First-principles data

Q: What does SevenNet-l3i5+D3(BJ) (machine-learned potential) give for a tetragonal Cs2 F5 Mo1 O1(100) slab in I4mm (film thickness 6.4 Å)?
A: The surface energy is 0.20 J/m2.

Q: What does DFT-PBEsol give for tetragonal Br2 Cl4 Rb2 V1 in I4/mmm?
A: The C13 is 10.22 GPa, the C33 is 17.64 GPa, the C44 is 8.69 GPa, the highest spin moment of any atom is 0.979 μ_B, the ν_H is 0.294 and the polycrystalline P-wave velocity is 2.513 km/s.

Q: What does DFT-HSE06 give for a neutral Bi interstitial in trigonal Bi1 O6 Ru2 in P-31m (supercell of 27 atoms)?
A: The DOS near E_F (about ±0.4 eV) is 0.286 states/eV per atom.

Task: estimate the DFT-PBEsol result for monoclinic Ge3 Mo2 in C2/m (remark: without LO-TO splitting).
Answer: highest optical phonon frequency at Γ 281 cm^-1